Calculated properties

Crystal, System, Functional, Remark, Result
Cu(hfac)(cod) adsorbed on Al/Cu-terminated η2-CuAl(001) (axes b < c < a), "cod: 1,5-cyclooctadiene, hfac: hexafluoroacetylacetonate", rev-vdW-DF2, "this method missed its lab check; an adsorbed state has a lower form, perhaps behind a barrier; some starts fell apart, so it may be short-lived", "adsorbate binding energy (negative = attractive) -3.26 eV; reaction energy of formation from solid copper and the gases CH4, H2O, HF and H2 14.69 eV"
GaMe3 adsorbed on α-cristobalite SiO2(101) with 4.9 NH2 per nm², "not dissociated, surface concentration 0.61E14 cm-2", RPBE-D3//r2SCAN+rVV10, "not checked against measurements; the surface is metastable, as it has a lower form", "electronic adsorption energy ΔE_ads, exothermic negative -0.99 eV"
"CO adsorbed on the Al(CH3)-precovered (4.3 nm⁻²), Al/Ni-terminated NiAl(110) surface", 0.94 nm² surface supercell, optB88-vdW//rev-vdW-DF2, the same calculation in rev-vdW-DF2 missed its lab check on clean surfaces, adsorbate binding energy (negative = attractive) -1.31 eV; ΔE_ads relative to the clean surface (positive = weaker adsorption) -0.08 eV
adsorbed Mo(CH2CHCHCH2)3 on Mo(110) with preadsorbed CO at 9.1 per nm², 1.75 nm² surface supercell, RPBE//rev-vdW-DF2, "the same calculation in rev-vdW-DF2 missed its lab check on clean surfaces; the program warned about an electronic state; includes a transfer of charge that depends on the cell, and is probably overstated", adsorbate binding energy (negative = attractive) -0.33 eV
Rh(C2H4)2(acac) adsorbed on Rh(111) precovered with 1.3 acac per nm², "1.57 nm² cell, acac: acetylacetonate", RPBE//rev-vdW-DF2, the same calculation in rev-vdW-DF2 missed its lab check on clean surfaces, adsorbate binding energy (negative = attractive) 1.06 eV
NO adsorbed on O-precovered Ru(0001) with 9.8 O atoms per nm², 1.02 nm² surface supercell, RPBE//rev-vdW-DF2, the same calculation in rev-vdW-DF2 missed its lab check on clean surfaces, adsorbate binding energy (negative = attractive) -1.80 eV; ΔE_ads relative to the clean surface (positive = weaker adsorption) 0.38 eV
CO2 adsorbed on Al/Cu-terminated θ-CuAl2(101), -, rev-vdW-DF2, this method missed its lab check, adsorbate binding energy (negative = attractive) -0.74 eV; formation energy w.r.t. H2O(g) + CH4(g) + H2(g) 1.24 eV
Ru(CO)4/RuAl(110) with mixed Al/Ru termination, -, optB88-vdW//rev-vdW-DF2, the same calculation in rev-vdW-DF2 missed its lab check; a bond is so stretched that an adsorbate may be little more than its pieces; a ligand is bound by another atom than usual, "adsorbate binding energy (negative = attractive) -4.97 eV; formation energy referenced to solid Ru and gas-phase CH4, H2O and H2 3.60 eV"
adsorbed (CH3)2NNH2 on Ir(111) with preadsorbed NH at 7.8 per nm², 1.03 nm² surface supercell, rev-vdW-DF2, this method missed its lab check on clean surfaces; the layer has a lower arrangement that the search missed, adsorbate binding energy (negative = attractive) -0.77 eV
"HCOOH adsorption on Si0.5Ge0.5(100), each dimer OH-terminated at Si and H-terminated at Ge, in an alternating (zigzag) arrangement along the row", "not dissociated, surface concentration 0.82E14 cm-2", rev-vdW-DF2//r2SCAN+rVV10, not checked against measurements; one random arrangement of the alloy, "electronic adsorption energy ΔE_ads, exothermic negative -0.78 eV"
AlI3 adsorbed on Al/Co-terminated CoAl(110) precovered with 17.6 Co per nm², 0.91 nm² cell, optB88-vdW//rev-vdW-DF2, "the same calculation in rev-vdW-DF2 missed its lab check on clean surfaces; a pose with a barely broken bond is lower; close to its periodic image, so may depend on the cell's size; an adsorbate has partly split; an adsorbed state may be short-lived; it may split as it lands; a ligand has nearly left the adsorbed molecule", adsorbate binding energy (negative = attractive) -3.93 eV
"OH adsorbed on bare tetragonal SrTiO3(001), SrO-ended", "coverage 0.83 per nm², intact", r2SCAN+rVV10, not checked against measurements; the real surface's reconstruction is left out, "electronic adsorption energy ΔE_ads, exothermic negative -1.83 eV"
Ti(CH3CH(CH3)O)4 adsorbed on Si-terminated C54-TiSi2(111) precovered with 4.4 I per nm², 1.82 nm² surface supercell, RPBE//rev-vdW-DF2, the same calculation in rev-vdW-DF2 missed its lab check on clean surfaces, adsorbate binding energy (negative = attractive) 0.36 eV
"NH2 on Pt(111) precovered with 0.25 ML O in fcc sites, (2×2) cell", "not dissociated, surface concentration 0.94E14 cm-2", r2SCAN+rVV10, not checked against measurements, "electronic adsorption energy ΔE_ads, exothermic negative -2.30 eV"
Ru(EtCp)2 adsorbed on bare GaAs(110), "not dissociated, surface concentration 0.74E14 cm-2", rev-vdW-DF2//r2SCAN+rVV10, the same calculation in r2SCAN+rVV10 missed its lab check, "electronic adsorption energy ΔE_ads, exothermic negative -0.72 eV"
"ZrCl4 adsorption on AlN(10-10) bearing Al–NH2 and N–H terminations, one per top atom", "not dissociated, surface concentration 1.08E14 cm-2", HSE06-D3//r2SCAN+rVV10, not checked against measurements, "electronic adsorption energy ΔE_ads, exothermic negative -2.39 eV"
Al(N(CH3)2)3 adsorbed on Al/Sc-terminated Al3Sc(111) precovered with 7.9 Br per nm², 2.03 nm² cell, RPBE//rev-vdW-DF2, the same calculation in rev-vdW-DF2 missed its lab check on clean surfaces, adsorbate binding energy (negative = attractive) 0.44 eV
CoCp(CO)2 adsorbed on Si-terminated CoSi2(111) precovered with 5.4 CH3 per nm², 1.49 nm² cell, rev-vdW-DF2, this method missed its lab check on clean surfaces; the surface itself rearranges, adsorbate binding energy (negative = attractive) -1.20 eV; ΔE_ads relative to the clean surface (positive = weaker adsorption) 0.12 eV
I2 adsorbed on Al-terminated D023-ZrAl3(110), -, RPBE//rev-vdW-DF2, "the same calculation in rev-vdW-DF2 missed its lab check; some starts fell apart, so it may be short-lived", adsorbate binding energy (negative = attractive) -1.10 eV; energy of formation from HI(g) and H2(g) -1.03 eV
SiMe3Cl adsorbed on amorphous Ta2O5 with 4.7 OH per nm², "not dissociated, surface concentration 0.79E14 cm-2", r2SCAN+rVV10, "not checked against measurements; one small patch, and a learned potential made the glass; the surface is metastable, as it has a lower form; at best metastable, as a reacted form is lower in r2SCAN+rVV10", "electronic adsorption energy ΔE_ads, exothermic negative -0.80 eV"
SiH3N(CH3)2 adsorbed on Ni/Si-terminated NiSi(111) precovered with 1.9 (EtCp) per nm², 1.54 nm² surface supercell, RPBE//rev-vdW-DF2, the same calculation in rev-vdW-DF2 missed its lab check on clean surfaces, adsorbate binding energy (negative = attractive) 0.60 eV
InMe3 adsorbed on bare RuO2(110), "coverage 0.85 per nm², intact", r2SCAN+rVV10, "this method missed its lab check; the slab's magnetism is unchecked; the slab's magnetism is probably much exaggerated; at best metastable, as a reacted form is lower in r2SCAN+rVV10", "electronic adsorption energy ΔE_ads, exothermic negative -1.47 eV"
Ni(PF3)4 on the Al-terminated (10-11) surface of Ni2Al3, -, rev-vdW-DF2, this method missed its lab check, "adsorbate binding energy (negative = attractive) -0.50 eV; formation energy referenced to solid Ni and gas-phase HF, PH3 and H2 -8.02 eV"
SiCl4 adsorbed on Si-terminated Mo3Si(110) precovered with 14.8 F per nm², 1.35 nm² cell, RPBE//rev-vdW-DF2, the same calculation in rev-vdW-DF2 missed its lab check on clean surfaces; the surface itself rearranges; the layer has a lower arrangement that the search missed; may include a further rebuilding of the surface, adsorbate binding energy (negative = attractive) 0.21 eV; ΔE_ads relative to the clean surface (positive = weaker adsorption) -0.09 eV
SiCl3I adsorbed on Mo/Si-terminated tetragonal MoSi2(110), -, r2SCAN+rVV10//rev-vdW-DF2, the same calculation in rev-vdW-DF2 missed its lab check, "adsorbate binding energy (negative = attractive) -2.12 eV; E_form using HCl, SiH4, HI and H2 gases as references -5.26 eV"
EtOH adsorbed on bare zinc-blende ZnS(110), "not dissociated, surface concentration 0.82E14 cm-2", r2SCAN+rVV10, this method missed its lab check, "electronic adsorption energy ΔE_ads, exothermic negative -1.09 eV"
"acetylacetone (enol) adsorbed on Ge(110), with one H on each top Ge atom", "not dissociated, surface concentration 0.74E14 cm-2", ωB97M-V//r2SCAN+rVV10, not checked against measurements, "electronic adsorption energy ΔE_ads, exothermic negative -0.47 eV"
SiH2I2 on TaSi2(10-12) with Si termination and an Cl precoverage of 9.2 per nm², 1.53 nm² surface supercell, rev-vdW-DF2, this method missed its lab check on clean surfaces; the surface itself rearranges; the layer rearranges into a lower form than its reference; it may split as it lands; may include a further rebuilding of the surface; the layer is metastable, adsorbate binding energy (negative = attractive) -0.35 eV
"Ti(OiPr)4 adsorbed on hydroxylated β-Ga2O3(010), with 5.8 terminal OH and 5.8 bridging OH per nm²", "not dissociated, surface concentration 0.49E14 cm-2", rev-vdW-DF2//r2SCAN+rVV10, not checked against measurements, "electronic adsorption energy ΔE_ads, exothermic negative -1.57 eV"
"CoCp2 adsorbed on Si(100)-(2×1), with one F on each dimer atom", "not dissociated, surface concentration 0.85E14 cm-2", r2SCAN+rVV10, "not checked against measurements; the gap nearly closes, so it's sensitive to the cell and method", "electronic adsorption energy ΔE_ads, exothermic negative -1.12 eV"
"aniline adsorbed on GaN(10-10), with one NH2 on each top Ga and one H on each top N", "not dissociated, surface concentration 1.01E14 cm-2", r2SCAN+rVV10, not checked against measurements, "electronic adsorption energy ΔE_ads, exothermic negative -0.73 eV"
SiCl2 adsorbed on Ni-terminated δ-Ni2Si(100) (axes b < a < c) precovered with 5.7 SiCl per nm², 1.05 nm² cell, r2SCAN+rVV10//rev-vdW-DF2, "the same calculation in rev-vdW-DF2 missed its lab check on clean surfaces; the layer rearranges into a higher form than its reference, and a lower one may exist", adsorbate binding energy (negative = attractive) -2.62 eV; ΔE_ads relative to the clean surface (positive = weaker adsorption) 0.59 eV